Simulation summary

Q: What does r2SCAN+rVV10 give for MoSeS (P-3m1)?
A: The density is 5.87 g cm⁻³, the energy relative to competing phases is 16 meV per atom and the cohesive energy (E_coh) is 4.78 eV/atom.